First-principles data

Calculations on S_O in α-Al2O3 (R-3c, rhombohedral) (total spin moment of 1 μB in the +3 charge state and 0 μB in the +2 charge state, with a metastable structure in the +2 charge state) with HISS (remark: it has rearranged away from the named sites; one charge is never the lowest (negative U); one vibration describes it poorly; such values missed their lab check) yield a Huang Rhys factor (charge +3, from the geometry of charge +2) of 61, an effective phonon energy (charge +3, along the +3/+2 configuration coordinate) of 28 meV, a Huang Rhys factor (charge +2, from the geometry of charge +3) of 80, an effective phonon energy (charge +2, along the +3/+2 configuration coordinate) of 34 meV and an emission width at 0 K (electron capture at charge +3) of 0.67 eV.
Calculations on gaseous B(CF3)2 (name: bis(trifluoromethyl)boron) with ωB97M-V//ωB97X-D3(BJ) yield a change in the cation's energy on relaxing from the neutral's geometry (the cation is rearranged) of -4.90 eV.
With HSE06-D3(BJ)//r²SCAN+rVV10, we obtain for the etch step (*O)3SiF + HCOOH(g) → (*O)2SiF(OCHO) + *OH (HCOOH breaking the Si-O back bond) on α-cristobalite SiO2(101) surface with 4.9 single silanols/nm² (periodic slab with a lateral area of 1.63 nm²) (remark: r2SCAN+rVV10 missed its lab check on barriers) an activation barrier (from the adsorbed state) of 1.48 eV, a transition-state energy (relative to the separated reactants) of 0.79 eV and a reverse barrier of 0.10 eV.
Calculations on the gas-phase reaction InMe2(dmp) → InMe(dmp) + Me (dmp: 3-dimethylaminopropyl) with PBE0-D3(BJ) yield a In-C distance to the leaving ligand in the reactant of 2.178 Å, a total Wiberg-Mayer bond order to the leaving ligand of 0.83, a relaxed force constant of the bond that breaks of 177 N/m, a Bader charge on the leaving ligand in the reactant of -0.45 e and an electronic dissociation energy to unrelaxed fragments of 317 kJ/mol.
Calculations on N_i in Pd2Si (P-62m, hexagonal) (lowest-energy site, N coordinated by 2 Si, relative to gas-phase N2) with r2SCAN meta-GGA (remark: not checked against measurements) yield a solution energy (without zero-point energy) of 1.95 eV and a solution energy (with zero-point energy) of 1.94 eV.
Calculations on a 2-atom Ir cluster on Ti(0001) (lowest form found, unreacted with the surface) with GGA-PBEsol (remark: the same calculation in r2SCAN+rVV10 missed its lab check; includes a change of the slab's own moment; the program warned about an electronic state; the slab's magnetism may be an artefact) yield a binding energy per atom against isolated adatoms (positive if bound) of -0.12 eV, an energy to detach one atom as an isolated adatom of -0.24 eV, an energy per atom relative to the bulk metal of -0.75 eV and a binding energy per atom against free atoms (positive if bound) of 9.12 eV.
With DD-PBE0, we obtain for a V_O filled by two H in amorphous In-Ga-Zn-O, In:Ga:Zn = 5:1:6 (remark: a learned potential made the glass; not checked against measurements) a standard deviation over sites of the lowest single-hop barrier (charge 0, H moves among the metals) of 0.49 eV.
With ωB97M-V//ωB97X-D3(BJ), we obtain for the gas-phase dissociation ZrH(NHMe)3⁺ → ZrH(NHMe)2 + NHMe⁺ (rearranged) (remark: not checked against measurements) a dissociation energy at 0 K of 2.29 eV.